Calculated properties

PBEsol+D3(BJ) predicts that spinel MgIn2O4 (Fd-3m) has a formation energy of -2.02 eV/atom. PET-MAD-S 1.6 (machine-learned potential) gives ZnSiP₂ (P4̄m2) a formation energy of -0.37 eV/atom. Measurements on ZnSiP2 (I-42d) find a formation enthalpy of -123.9 kJ/mol.